Calculated properties

- SrIr<sub>4</sub>Zn<sub>8</sub> [I4/mmm]: DFT-r2SCAN DOS at E<sub>F</sub> with SOC 0.40 per eV per atom
- Sr<sub>3</sub>La<sub>2</sub>Pt<sub>4</sub>Zn<sub>2</sub> [P-3m1]: r²SCAN+rVV10 DOS at E<sub>F</sub> with SOC 0.47 per eV per atom